DFT results

compound & symmetry & case & theory & remark & result & experimental value \\
\hline
scheelite-type YVO4 & I41/a & - & DFT (PBEsol) & - & elastic stiffness constant C44 58.33 GPa; maximum zone-centre vibrational frequency of the computational cell 830.1 cm-1; ν_VRH 0.326; longitudinal sound velocity vl (polycrystalline) 6.957 km/s; transverse acoustic velocity vT in polycrystalline form 3.535 km/s; elastic-constant Debye temperature TD 520.6 K & YVO4 (I41/amd): Poisson's ratio 0.33 (single crystal, Nd-doped) \\
hafnium(IV) telluride & P63mc & - & vdW-DF3-opt1 & - & electronic density of states near the Fermi level (within about 0.2 eV) 0.307 states/eV per atom & - \\
La3YBi4 & Cmmm & - & AM05 & - & electronic density of states near the Fermi level (within about 0.2 eV) 0.147 states/eV per atom & - \\
NdHI2 & P63/mmc & - & r2SCAN+D3(BJ) & - & heat of formation -1.61 eV atom⁻¹ & - \\
Ge2BiSbTe5 & Cm & - & WC & - & calculated band gap 0.00 eV & - \\
Cs2Rb2AuI2Br & Cmmm & - & HSE06 hybrid DFT & doubtful: it includes the strain energy of another functional's geometry & mixing enthalpy with respect to Cmmm Cs2Rb2AuBr3 and Cmmm Cs2Rb2AuI3 3.505 meV/atom & - \\
iodine bromide & P21/c & P = 3 GPa & HSE06+D3(BJ) & - & lowest zone-center optical phonon frequency (negative if imaginary) 26.31 cm-1 & - \\
MgTiPdIn & F-43m & - & PET-MAD-S 1.6 (machine-learned potential) & without LO-TO splitting & ω_max(Γ) 266 cm-1 & - \\
LaYSbC2 & I4mm & - & DFT (PBEsol) & - & volume 20.5 Å^3/atom & - \\
PtNi3Al4 & Cmmm & - & SevenNet-l3i5 (machine-learned potential) & doubtful: it relaxed to a cell whose proportions differ from the given one's by over 8%; without LO-TO splitting & ω_max(Γ) 377 cm-1 & - \\
Sr2AgSi & Amm2 & - & rev-vdW-DF2 & - & volume 29.9 Å^3/atom & - \\
Zr2As2O & C2/m & - & r2SCAN meta-GGA & - & density ρ 5.779 g/cc; mean distance to the closest neighbouring atom 2.318 angstrom; a-axis length 11.79 angstrom; b 5.390 angstrom; cell length c 7.211 angstrom; conventional unit cell angle β 119.1 deg & - \\
Al3As2Bi & Imm2 & using the Al3As2Sb cell parameters & N12 & - & lowest zone-center optical phonon frequency (negative if imaginary) 55.90 cm-1 & - \\
La2Se2S & R-3m & - & DFT-LDA & - & volume 30.1 Å^3/atom & - \\
B2PSb & P-4m2 & using the B2PAs cell parameters & HSE06 hybrid DFT & without LO-TO splitting & ω_max(Γ) 835 cm-1 & - \\
ordered CaSe0.5Te0.5 & R-3m & - & r2SCAN meta-GGA & - & a-axis length 4.348 angstrom; cell length c 21.39 angstrom; density ρ 4.078 g/cc; mean distance to the closest neighbouring atom 3.047 angstrom; average distance from Te to its 6 nearest neighbors 3.147 angstrom & - \\